With HSE, we obtain for Mg2MnIBr5 in Cm (AFM stacking of FM (010) layers) a computed band gap of 4.6 eV.
With SCAN, we obtain for SbB7P6As2 in P3m1 a computed band gap of 0.0 eV.
With HSE, we obtain for ordered In0.75Ga0.25As0.5Sb0.5 in Pmm2 a computed band gap of 0.2 eV.
Calculations on BaClI in C2/m with DD-PBE0 yield a computed band gap of 6.6 eV.